Relaxed structures from a DFT study of the reaction Sb2(g) → Sb2* (adsorption of a growth species) on clean GaAs(001)-c(4×4)β

They can include metastable forms and reference structures, such as a clean host or a free molecule. Learned potentials proposed many of the starting structures, and made any amorphous part.

A slab (As38Ga24H12Sb2), relaxed in r2SCAN+rVV10 with the first 28 atoms held:
76
Lattice="11.2954 0 0 0 11.2954 0 0 0 25" pbc="T T F"
H 0.589 0.589 6
H 6.237 0.589 6
H 2.235 2.235 6
H 7.882 2.235 6
H 5.058 5.058 6
H 10.706 5.058 6
H 0.589 6.237 6
H 6.237 6.237 6
H 2.235 7.882 6
H 7.882 7.882 6
H 5.058 10.706 6
H 10.706 10.706 6
As 1.412 1.412 6.994
As 7.06 1.412 6.994
As 4.236 4.236 6.994
As 9.883 4.236 6.994
As 1.412 7.06 6.994
As 7.06 7.06 6.994
As 4.236 9.883 6.994
As 9.883 9.883 6.994
Ga 2.824 0 8.406
Ga 8.472 0 8.406
Ga 0 2.824 8.406
Ga 5.648 2.824 8.406
Ga 2.824 5.648 8.406
Ga 8.472 5.648 8.406
Ga 0 8.472 8.406
Ga 5.648 8.472 8.406
As 9.859 1.448 9.804
As 4.234 1.466 9.825
As 1.479 4.233 9.811
As 7.075 4.221 9.819
As 4.226 7.08 9.84
As 9.871 7.106 9.811
As 1.449 9.853 9.811
As 7.106 9.881 9.818
Ga 0.017 0.017 11.159
Ga 5.682 0.033 11.199
Ga 8.515 2.879 11.245
Ga 0.064 5.699 11.159
Ga 2.962 2.967 11.282
Ga 5.674 5.653 11.254
Ga 2.892 8.541 11.279
Ga 8.536 8.539 11.269
As 1.504 1.439 12.484
As 9.973 4.282 12.554
As 7.125 7.069 12.616
As 4.345 9.907 12.648
As 7.06 1.492 12.66
As 1.399 7.134 12.654
As 9.915 9.982 12.683
As 4.296 4.33 12.854
Ga 3.015 0.195 13.922
Ga 0.08 2.805 13.854
Ga 8.699 5.777 13.973
Ga 5.657 8.387 14.074
Ga 11.251 8.522 14.112
Ga 8.316 11.236 14.068
Ga 2.866 5.904 14.185
Ga 5.726 2.826 14.261
As 9.936 1.42 15.27
As 1.607 10.041 15.284
As 1.337 4.148 15.42
As 7.446 4.339 15.499
As 4.207 1.429 15.644
As 10.109 6.936 15.56
As 7.064 9.712 15.552
As 4.341 7.122 15.719
As 3.296 9.083 16.809
As 5.221 10.805 16.826
As 9.035 3.025 16.879
Sb 0.216 0.215 17.004
As 8.392 7.763 17.048
As 11.045 4.444 17.273
As 6.998 5.898 17.33
Sb 1.814 2.586 17.472

A slab (As38Ga24H12Sb2), relaxed in r2SCAN+rVV10 with the first 28 atoms held:
76
Lattice="11.2954 0 0 0 11.2954 0 0 0 25" pbc="T T F"
H 0.589 0.589 6
H 6.237 0.589 6
H 2.235 2.235 6
H 7.882 2.235 6
H 5.058 5.058 6
H 10.706 5.058 6
H 0.589 6.237 6
H 6.237 6.237 6
H 2.235 7.882 6
H 7.882 7.882 6
H 5.058 10.706 6
H 10.706 10.706 6
As 1.412 1.412 6.994
As 7.06 1.412 6.994
As 4.236 4.236 6.994
As 9.883 4.236 6.994
As 1.412 7.06 6.994
As 7.06 7.06 6.994
As 4.236 9.883 6.994
As 9.883 9.883 6.994
Ga 2.824 0 8.406
Ga 8.472 0 8.406
Ga 0 2.824 8.406
Ga 5.648 2.824 8.406
Ga 2.824 5.648 8.406
Ga 8.472 5.648 8.406
Ga 0 8.472 8.406
Ga 5.648 8.472 8.406
As 9.863 1.424 9.808
As 4.244 1.453 9.813
As 1.454 4.236 9.806
As 7.092 4.224 9.811
As 4.216 7.091 9.817
As 9.876 7.122 9.821
As 1.438 9.865 9.822
As 7.118 9.875 9.842
Ga 5.693 0.047 11.216
Ga 2.92 2.919 11.231
Ga 8.533 2.869 11.233
Ga 0.055 5.714 11.175
Ga 5.693 5.694 11.201
Ga 11.267 11.272 11.216
Ga 2.901 8.55 11.265
Ga 8.581 8.561 11.318
As 1.471 1.414 12.489
As 9.973 4.279 12.559
As 7.139 7.085 12.611
As 4.341 9.915 12.646
As 7.079 1.51 12.664
As 4.276 4.337 12.685
As 1.419 7.149 12.657
As 9.921 9.96 12.852
Ga 0.124 2.851 13.868
Ga 2.74 11.219 13.926
Ga 8.452 5.53 13.969
Ga 5.713 2.978 14.118
Ga 2.985 5.911 14.065
Ga 5.83 8.564 14.067
Ga 8.334 0.064 14.197
Ga 0.109 8.506 14.257
As 4.181 1.341 15.289
As 1.52 4.288 15.275
As 10.076 1.607 15.444
As 9.882 6.795 15.493
As 7.312 4.108 15.563
As 4.498 7.171 15.551
As 1.508 10.021 15.642
As 7.104 9.872 15.712
As 3.424 9.016 16.832
As 5.15 10.935 16.8
As 11.211 5.213 16.873
Sb 2.735 2.739 17.019
As 6.47 5.832 17.036
As 9.805 3.199 17.296
As 8.318 7.247 17.318
Sb 0.371 1.134 17.478

A slab (As38Ga24H12Sb2), relaxed in r2SCAN+rVV10 with the first 28 atoms held:
76
Lattice="11.2954 0 0 0 11.2954 0 0 0 25" pbc="T T F"
H 0.589 0.589 6
H 6.237 0.589 6
H 2.235 2.235 6
H 7.882 2.235 6
H 5.058 5.058 6
H 10.706 5.058 6
H 0.589 6.237 6
H 6.237 6.237 6
H 2.235 7.882 6
H 7.882 7.882 6
H 5.058 10.706 6
H 10.706 10.706 6
As 1.412 1.412 6.994
As 7.06 1.412 6.994
As 4.236 4.236 6.994
As 9.883 4.236 6.994
As 1.412 7.06 6.994
As 7.06 7.06 6.994
As 4.236 9.883 6.994
As 9.883 9.883 6.994
Ga 2.824 0 8.406
Ga 8.472 0 8.406
Ga 0 2.824 8.406
Ga 5.648 2.824 8.406
Ga 2.824 5.648 8.406
Ga 8.472 5.648 8.406
Ga 0 8.472 8.406
Ga 5.648 8.472 8.406
As 4.236 1.46 9.824
As 9.858 1.451 9.845
As 1.46 4.226 9.819
As 7.096 4.197 9.817
As 4.218 7.092 9.804
As 9.881 7.096 9.807
As 1.424 9.877 9.813
As 7.112 9.899 9.815
Ga 0.029 0.036 11.234
Ga 5.746 0.096 11.207
Ga 0.018 5.66 11.194
Ga 5.662 5.652 11.166
Ga 2.876 8.541 11.226
Ga 8.583 8.583 11.233
Ga 2.895 2.892 11.278
Ga 8.518 2.889 11.319
As 7.105 7.112 12.481
As 4.281 10.005 12.541
As 1.425 1.486 12.631
As 1.467 7.072 12.603
As 4.331 4.272 12.709
As 9.919 4.315 12.678
As 9.989 9.893 12.745
As 7.123 1.456 12.789
Ga 5.657 8.504 13.809
Ga 3.023 0.224 13.98
Ga 2.708 5.524 14.04
Ga 8.596 5.913 13.979
Ga 11.235 2.8 14.1
Ga 0.102 8.391 14.14
Ga 8.673 0.079 14.193
Ga 5.673 2.891 14.251
As 4.216 7.119 15.215
As 1.713 9.957 15.332
As 1.189 4.312 15.542
As 7.17 4.618 15.484
As 6.911 9.744 15.45
As 9.736 7.344 15.572
As 4.372 1.356 15.651
As 9.867 1.556 15.722
As 5.752 6.132 16.832
As 3.238 8.663 16.817
Sb 0.513 0.317 17.043
As 10.561 5.615 17.046
Sb 2.48 2.545 17.055
As 8.704 4.216 17.346
As 7.101 8.184 17.311
As 5.316 10.005 17.277

A slab (As38Ga24H12Sb2), relaxed in r2SCAN+rVV10 with the first 28 atoms held:
76
Lattice="11.2954 0 0 0 11.2954 0 0 0 25" pbc="T T F"
H 0.589 0.589 6
H 6.237 0.589 6
H 2.235 2.235 6
H 7.882 2.235 6
H 5.058 5.058 6
H 10.706 5.058 6
H 0.589 6.237 6
H 6.237 6.237 6
H 2.235 7.882 6
H 7.882 7.882 6
H 5.058 10.706 6
H 10.706 10.706 6
As 1.412 1.412 6.994
As 7.06 1.412 6.994
As 4.236 4.236 6.994
As 9.883 4.236 6.994
As 1.412 7.06 6.994
As 7.06 7.06 6.994
As 4.236 9.883 6.994
As 9.883 9.883 6.994
Ga 2.824 0 8.406
Ga 8.472 0 8.406
Ga 0 2.824 8.406
Ga 5.648 2.824 8.406
Ga 2.824 5.648 8.406
Ga 8.472 5.648 8.406
Ga 0 8.472 8.406
Ga 5.648 8.472 8.406
As 9.88 1.428 9.816
As 4.237 1.454 9.821
As 1.478 4.214 9.82
As 7.089 4.211 9.822
As 4.195 7.109 9.804
As 9.885 7.109 9.825
As 1.442 9.869 9.822
As 7.089 9.896 9.811
Ga 0.05 0.039 11.223
Ga 5.674 0.038 11.221
Ga 0.097 5.713 11.183
Ga 5.64 5.68 11.164
Ga 8.547 8.586 11.241
Ga 2.93 2.893 11.288
Ga 8.536 2.854 11.251
Ga 2.862 8.527 11.282
As 7.048 7.146 12.513
As 1.526 1.413 12.636
As 10.017 4.254 12.55
As 4.277 9.935 12.647
As 7.084 1.453 12.692
As 4.25 4.375 12.716
As 1.465 7.101 12.713
As 9.939 9.964 12.705
Ga 8.536 5.716 13.747
Ga 0.223 2.965 13.979
Ga 5.583 8.413 14.02
Ga 8.501 0.039 14.142
Ga 5.64 2.915 14.066
Ga 0.13 8.628 14.127
Ga 2.83 11.228 14.13
Ga 2.873 5.752 14.275
As 7.264 4.388 15.311
As 9.824 7.023 15.308
As 10.017 1.613 15.384
As 4.305 1.419 15.492
As 7.057 9.77 15.457
As 1.459 4.2 15.652
As 4.324 7.217 15.709
As 1.619 9.762 15.675
As 9.021 3.418 16.787
As 10.827 5.267 16.765
As 6.248 6.107 16.793
As 8.074 7.955 16.811
As 5.827 0.2 16.971
Sb 0.084 0.047 17.095
Sb 2.688 1.475 17.682
As 3.896 10.458 17.946

A slab (As38Ga24H12Sb2), relaxed in r2SCAN+rVV10 with the first 28 atoms held:
76
Lattice="11.2954 0 0 0 11.2954 0 0 0 25" pbc="T T F"
H 0.589 0.589 6
H 6.237 0.589 6
H 2.235 2.235 6
H 7.882 2.235 6
H 5.058 5.058 6
H 10.706 5.058 6
H 0.589 6.237 6
H 6.237 6.237 6
H 2.235 7.882 6
H 7.882 7.882 6
H 5.058 10.706 6
H 10.706 10.706 6
As 1.412 1.412 6.994
As 7.06 1.412 6.994
As 4.236 4.236 6.994
As 9.883 4.236 6.994
As 1.412 7.06 6.994
As 7.06 7.06 6.994
As 4.236 9.883 6.994
As 9.883 9.883 6.994
Ga 2.824 0 8.406
Ga 8.472 0 8.406
Ga 0 2.824 8.406
Ga 5.648 2.824 8.406
Ga 2.824 5.648 8.406
Ga 8.472 5.648 8.406
Ga 0 8.472 8.406
Ga 5.648 8.472 8.406
As 9.861 1.448 9.82
As 4.215 1.474 9.816
As 1.459 4.23 9.823
As 7.11 4.198 9.81
As 4.214 7.087 9.823
As 9.899 7.089 9.806
As 1.424 9.883 9.818
As 7.109 9.886 9.825
Ga 0.007 0.044 11.221
Ga 5.693 0.082 11.179
Ga 5.686 5.644 11.169
Ga 0.073 5.704 11.215
Ga 8.592 8.552 11.237
Ga 2.885 2.899 11.292
Ga 8.558 2.897 11.288
Ga 2.839 8.518 11.252
As 7.159 7.059 12.514
As 1.385 1.5 12.637
As 9.977 4.317 12.646
As 4.236 9.999 12.55
As 7.122 1.459 12.688
As 4.316 4.291 12.703
As 1.446 7.108 12.713
As 10.003 9.883 12.72
Ga 5.689 8.508 13.746
Ga 8.643 5.812 14.019
Ga 2.709 11.261 13.979
Ga 8.582 0.023 14.067
Ga 5.724 2.889 14.141
Ga 0.098 2.995 14.134
Ga 2.804 5.597 14.124
Ga 0.058 8.476 14.273
As 4.395 7.21 15.309
As 6.97 9.829 15.309
As 4.202 1.326 15.386
As 9.904 1.524 15.497
As 7.179 4.446 15.458
As 1.326 4.452 15.672
As 9.894 7.019 15.704
As 1.485 10.016 15.65
As 6.148 6.264 16.802
As 7.972 8.116 16.8
As 3.411 8.964 16.775
As 5.216 10.816 16.777
As 8.396 2.742 16.989
Sb 2.855 2.886 17.11
Sb 0.243 1.466 17.684
As 10.346 3.782 17.938

A slab (As38Ga24H12Sb2), relaxed in r2SCAN+rVV10 with the first 28 atoms held:
76
Lattice="11.2954 0 0 0 11.2954 0 0 0 25" pbc="T T F"
H 0.589 0.589 6
H 6.237 0.589 6
H 2.235 2.235 6
H 7.882 2.235 6
H 5.058 5.058 6
H 10.706 5.058 6
H 0.589 6.237 6
H 6.237 6.237 6
H 2.235 7.882 6
H 7.882 7.882 6
H 5.058 10.706 6
H 10.706 10.706 6
As 1.412 1.412 6.994
As 7.06 1.412 6.994
As 4.236 4.236 6.994
As 9.883 4.236 6.994
As 1.412 7.06 6.994
As 7.06 7.06 6.994
As 4.236 9.883 6.994
As 9.883 9.883 6.994
Ga 2.824 0 8.406
Ga 8.472 0 8.406
Ga 0 2.824 8.406
Ga 5.648 2.824 8.406
Ga 2.824 5.648 8.406
Ga 8.472 5.648 8.406
Ga 0 8.472 8.406
Ga 5.648 8.472 8.406
As 9.879 1.442 9.828
As 4.202 1.475 9.812
As 1.471 4.212 9.825
As 7.087 4.216 9.808
As 4.21 7.089 9.819
As 9.901 7.095 9.815
As 1.439 9.876 9.822
As 7.106 9.886 9.808
Ga 0.047 0.042 11.236
Ga 5.658 0.044 11.153
Ga 8.56 2.921 11.248
Ga 5.606 5.603 11.198
Ga 0.059 5.667 11.199
Ga 8.623 8.61 11.228
Ga 2.906 2.907 11.324
Ga 2.891 8.551 11.259
As 7.127 7.088 12.39
As 7.038 1.515 12.546
As 1.48 7.085 12.629
As 4.274 9.988 12.633
As 1.473 1.439 12.673
As 9.996 4.268 12.67
As 4.26 4.273 12.834
As 9.982 9.98 12.771
Ga 5.724 8.428 13.787
Ga 8.474 5.749 13.86
Ga 8.456 0.217 13.988
Ga 2.962 0.145 14.136
Ga 0.172 2.914 14.129
Ga 0.179 8.503 14.119
Ga 5.634 2.683 14.197
Ga 2.681 5.64 14.227
As 7.068 9.87 15.212
As 7.096 4.426 15.34
As 4.488 7.049 15.331
As 9.827 7.142 15.364
As 9.804 1.604 15.507
As 1.734 9.809 15.565
As 4.225 1.414 15.777
As 1.374 4.221 15.79
As 8.854 3.506 16.8
As 10.706 5.34 16.839
As 8.501 8.696 16.82
As 3.653 8.843 16.798
As 5.397 10.751 16.78
As 6.082 6.031 16.865
Sb 9.748 11.069 17.549
Sb 1.073 10.448 18.006

A slab (As38Ga24H12Sb2), relaxed in r2SCAN+rVV10 with the first 28 atoms held:
76
Lattice="11.2954 0 0 0 11.2954 0 0 0 25" pbc="T T F"
H 0.589 0.589 6
H 6.237 0.589 6
H 2.235 2.235 6
H 7.882 2.235 6
H 5.058 5.058 6
H 10.706 5.058 6
H 0.589 6.237 6
H 6.237 6.237 6
H 2.235 7.882 6
H 7.882 7.882 6
H 5.058 10.706 6
H 10.706 10.706 6
As 1.412 1.412 6.994
As 7.06 1.412 6.994
As 4.236 4.236 6.994
As 9.883 4.236 6.994
As 1.412 7.06 6.994
As 7.06 7.06 6.994
As 4.236 9.883 6.994
As 9.883 9.883 6.994
Ga 2.824 0 8.406
Ga 8.472 0 8.406
Ga 0 2.824 8.406
Ga 5.648 2.824 8.406
Ga 2.824 5.648 8.406
Ga 8.472 5.648 8.406
Ga 0 8.472 8.406
Ga 5.648 8.472 8.406
As 9.885 1.431 9.827
As 4.22 1.464 9.821
As 1.461 4.219 9.826
As 7.104 4.193 9.813
As 4.207 7.091 9.807
As 9.879 7.114 9.81
As 1.427 9.895 9.813
As 7.11 9.887 9.822
Ga 5.678 0.046 11.19
Ga 5.623 5.609 11.157
Ga 0.017 5.671 11.177
Ga 2.888 8.571 11.224
Ga 0.03 0.032 11.261
Ga 2.894 2.89 11.302
Ga 8.561 2.875 11.271
Ga 8.63 8.628 11.266
As 7.12 7.083 12.388
As 7.116 1.432 12.635
As 1.397 7.168 12.552
As 4.263 9.981 12.631
As 1.476 1.442 12.673
As 9.992 4.255 12.667
As 4.271 4.277 12.77
As 9.981 9.994 12.833
Ga 8.481 5.748 13.849
Ga 5.789 8.497 13.783
Ga 2.704 5.761 13.997
Ga 0.02 2.763 14.131
Ga 5.713 2.757 14.123
Ga 2.79 11.265 14.134
Ga 8.579 0.243 14.226
Ga 0.245 8.589 14.199
As 4.346 7.167 15.218
As 9.787 7.132 15.338
As 7.179 9.724 15.328
As 7.1 4.395 15.357
As 1.34 4.407 15.526
As 4.404 1.203 15.569
As 9.993 1.563 15.782
As 1.527 9.994 15.773
As 8.895 3.528 16.842
As 10.726 5.378 16.792
As 5.577 5.755 16.805
As 3.484 8.841 16.795
As 5.394 10.587 16.793
As 8.165 8.114 16.865
Sb 3.19 4.484 17.56
Sb 3.715 1.85 18.002

A slab (As38Ga24H12Sb2), relaxed in r2SCAN+rVV10 with the first 28 atoms held:
76
Lattice="11.2954 0 0 0 11.2954 0 0 0 25" pbc="T T F"
H 0.589 0.589 6
H 6.237 0.589 6
H 2.235 2.235 6
H 7.882 2.235 6
H 5.058 5.058 6
H 10.706 5.058 6
H 0.589 6.237 6
H 6.237 6.237 6
H 2.235 7.882 6
H 7.882 7.882 6
H 5.058 10.706 6
H 10.706 10.706 6
As 1.412 1.412 6.994
As 7.06 1.412 6.994
As 4.236 4.236 6.994
As 9.883 4.236 6.994
As 1.412 7.06 6.994
As 7.06 7.06 6.994
As 4.236 9.883 6.994
As 9.883 9.883 6.994
Ga 2.824 0 8.406
Ga 8.472 0 8.406
Ga 0 2.824 8.406
Ga 5.648 2.824 8.406
Ga 2.824 5.648 8.406
Ga 8.472 5.648 8.406
Ga 0 8.472 8.406
Ga 5.648 8.472 8.406
As 9.874 1.439 9.822
As 4.227 1.465 9.822
As 1.465 4.227 9.822
As 7.086 4.21 9.819
As 4.21 7.086 9.819
As 9.881 7.111 9.805
As 1.439 9.874 9.823
As 7.111 9.881 9.805
Ga 0.044 0.044 11.227
Ga 5.686 0.026 11.176
Ga 5.609 5.609 11.208
Ga 0.026 5.686 11.176
Ga 8.596 8.596 11.246
Ga 2.934 2.934 11.295
Ga 8.543 2.886 11.26
Ga 2.886 8.543 11.26
As 7.099 7.099 12.441
As 1.48 1.48 12.601
As 7.085 1.45 12.612
As 9.954 4.296 12.634
As 1.45 7.085 12.613
As 4.296 9.954 12.634
As 4.283 4.283 12.844
As 9.973 9.973 12.769
Ga 8.451 5.74 13.888
Ga 5.74 8.451 13.889
Ga 2.978 0.179 14.028
Ga 0.179 2.978 14.029
Ga 8.486 0.134 14.104
Ga 0.135 8.486 14.104
Ga 5.672 2.684 14.198
Ga 2.684 5.672 14.198
As 9.965 1.63 15.421
As 7.097 4.365 15.381
As 4.365 7.097 15.382
As 9.819 7.095 15.382
As 7.095 9.819 15.382
As 1.63 9.965 15.421
As 4.198 1.425 15.722
As 1.425 4.198 15.723
As 8.974 3.465 16.821
As 10.793 5.307 16.817
As 5.41 5.41 16.809
As 3.466 8.974 16.822
As 5.307 10.793 16.817
As 8.316 8.316 16.987
Sb 0.223 0.223 17.208
Sb 9.804 9.802 18.498
